Calculated properties

With DFT-PBEsol, we obtain for Ag substituting for Si in ThSi2-type YSi2 in I41/amd (25% Ag) an electronic density of states near the Fermi level (within about 0.4 eV) of 0.356 states/eV per atom.
With HISS, we obtain for triclinic Ti₁₃Ni₂ in P1̄, No. 2 an electronic density of states near the Fermi level (within about 0.4 eV) of 0.643 states/eV per atom.
With r2SCAN+D3(BJ), we obtain for a neutral vacancy on the Hf sublattice (V_Hf) (14-fold site) in trigonal Hf₆IrSb₂ in P31m, No. 157 (27 atoms/cell) an electronic density of states near the Fermi level (within about 0.4 eV) of 0.620 states/eV per atom.
Calculations on Fe on the Ni site (Fe_Ni) in orthorhombic Ti₃Ni in Imm2, No. 44 (1-in-9 replacement) with hybrid DFT (HSE06) yield an electronic density of states near the Fermi level (within about 0.4 eV) of 0.711 states/eV per atom.
Calculations on ZrPtAl in P-62c with DFT (LDA) yield an electronic density of states near the Fermi level (within about 0.4 eV) of 0.490 states/eV per atom.
Calculations on O on the C site (O_C) (next to 6 Nb) in triclinic TiNb₅C₂N₄ in P1, No. 1 (1-in-8 replacement) with r2SCAN+D3(BJ)-ATM yield an electronic density of states near the Fermi level (within about 0.4 eV) of 0.367 states/eV per atom.
Calculations on tetragonal YRuSi in P4/nmm, No. 129 with hybrid DFT (HSE06) yield an electronic density of states near the Fermi level (within about 0.4 eV) of 0.478 states/eV per atom.
With HISS, we obtain for a neutral vacancy on the Ca sublattice (V_Ca) (next to 7 Cu) in orthorhombic Ca₄Cu₃Al in Pmm2, No. 25 (32 atoms/cell) an electronic density of states near the Fermi level (within about 0.4 eV) of 0.496 states/eV per atom.
Calculations on Si on the Ge site (Si_Ge) in tetragonal Y₄Ge₂N in I4/mmm, No. 139 (1-in-10 replacement) with hybrid DFT (HSE06) yield an electronic density of states near the Fermi level (within about 0.4 eV) of 0.518 states/eV per atom.
Calculations on a neutral vacancy on the Ba sublattice (V_Ba) (site 2 of 3) in monoclinic Ba₃LaS₄ in P2/c, No. 13 (32 atoms/cell) with r2SCAN+SOC yield an electronic density of states near the Fermi level (within about 0.4 eV) of 0.240 states/eV per atom.
With DFT (r2SCAN), we obtain for monoclinic Y₂Ga₂S in C2/m, No. 12 an electronic density of states near the Fermi level (within about 0.4 eV) of 0.220 states/eV per atom.
Calculations on triclinic In₃Se₂S₂ in P1̄, No. 2 with DFT (r2SCAN) yield an electronic density of states near the Fermi level (within about 0.4 eV) of 0.191 states/eV per atom.
With DFT (LDA), we obtain for Si3CGe2 in Cm an electronic density of states near the Fermi level (within about 0.4 eV) of 0.061 states/eV per atom.
With DFT (r2SCAN), we obtain for neutral Cu on the Au site (Cu_Au) (10-fold site) in tetragonal Au₂Cu₂Sn in I4mm, No. 107 (25 atoms/cell) an electronic density of states near the Fermi level (within about 0.4 eV) of 0.295 states/eV per atom.
With r2SCAN+SOC, we obtain for neutral Ir on the Mo site (Ir_Mo) in tetragonal Ti₄MoIr₃ in I4/mmm, No. 139 (32 atoms/cell) an electronic density of states near the Fermi level (within about 0.4 eV) of 0.801 states/eV per atom.
Calculations on a neutral Y vacancy (next to 4 Bi and 2 Se) in Y5Bi4Se in I4/m (30-atom cell) with WC yield an electronic density of states near the Fermi level (within about 0.4 eV) of 0.228 states/eV per atom.